Calculated properties

When TlRaVS4 in No. 11 is calculated with r2SCAN+rVV10, the band centre from the valence band top (filled shells, S 3p) is -1.71 eV.

We ran r2SCAN+rVV10 on NaTlHgCl4 in No. 11 and found that its band centre from the valence band top (filled shells, Cl 3p) is -1.64 eV.

When Ag2In2GeS6 in No. 9 is calculated with r2SCAN, the band centre from the valence band top (filled shells, Ge 4s) is -10.19 eV, the electrons per atom (filled shells, Ge 4p) is 2.2, the electrons per atom (filled shells, S 3p) is 4.7 and the band centre from the valence band top (filled shells, S 3p) is -2.65 eV.

We ran r2SCAN+rVV10 on KInTe2 in No. 140 and found that its band centre from the valence band top (filled shells, Te 5s) is -10.24 eV, its electrons per atom (filled shells, Te 5p) is 4.6 and its band centre from the valence band top (filled shells, Te 5p) is -1.56 eV.

When CoAlCr4S8 in No. 216 is calculated with r2SCAN, the band centre from the valence band top (filled shells, S 3p) is -4.15 eV.

When ordered AgTe0.5Se0.5S in No. 9 is calculated with r2SCAN, the band centre from the valence band top (filled shells, Se 4p) is -2.62 eV, the electrons per atom (filled shells, S 3p) is 4.7 and the band centre from the valence band top (filled shells, S 3p) is -3.13 eV.

We ran r2SCAN+rVV10 on CsErTa6Cl18 in P-31c and found that its band centre from the valence band top (filled shells, Cl 3p) is -4.84 eV.

When Y2PdTe3 in No. 62 is calculated with r2SCAN+rVV10, the band centre from the valence band top (filled shells, Te 5p) is -3.34 eV.

We ran r2SCAN+rVV10 on K2Sn2S3 in No. 199 and found that its band centre from the valence band top (filled shells, S 3p) is -2.34 eV.

When Rb2InI3 in No. 12 is calculated with r2SCAN+rVV10, the band centre from the valence band top (filled shells, I 5p) is -1.54 eV.

When LiPbBrCl2 in No. 63 is calculated with r2SCAN+rVV10, the band centre from the valence band top (filled shells, Cl 3p) is -1.90 eV.

When Tl2VCl4 in No. 139 is calculated with r2SCAN+U+rVV10, the band centre from the valence band top (filled shells, Cl 3p) is -3.39 eV.

When CsLaCdS3 in No. 63 is calculated with r2SCAN+rVV10, the band centre from the valence band top (filled shells, Cd 4d) is -7.54 eV, the electrons per atom (filled shells, S 3p) is 5.0 and the band centre from the valence band top (filled shells, S 3p) is -1.19 eV.

We ran r2SCAN+rVV10 on KAgB2Br8 in R-3 and found that its band centre from the valence band top (filled shells, Br 4p) is -2.16 eV.

We ran r2SCAN+rVV10 on CsNa2SbCl6 in R3 and found that its band centre from the valence band top (filled shells, Cl 3p) is -1.86 eV.

When LiHgGaCl4 in No. 12 is calculated with r2SCAN+rVV10, the band centre from the valence band top (filled shells, Cl 3p) is -3.37 eV.

When CsRbSnTeSe2 in No. 12 is calculated with r2SCAN+rVV10, the band centre from the valence band top (filled shells, Se 4p) is -1.54 eV.

We ran r2SCAN+rVV10 on CsBaUSe4 in No. 63 and found that its band centre from the valence band top (filled shells, U 5f) is -0.92 eV, its electrons per atom (filled shells, Se 4p) is 4.7 and its band centre from the valence band top (filled shells, Se 4p) is -1.77 eV.

When ordered Rb1.5Na0.5NpSe3 in No. 12 is calculated with r2SCAN+rVV10, the band centre from the valence band top (filled shells, Se 4p) is -1.39 eV.